{"formula": "orthorhombic Sc2Pt", "sg": "Pnma", "xc": "GGA-PBE", "net moment [μB/atom]": 0.00}
{"formula": "tetragonal Pu3Ru2Pb", "sg": "P4/mmm", "xc": "GGA-PBE", "net moment [μB/atom]": 1.45}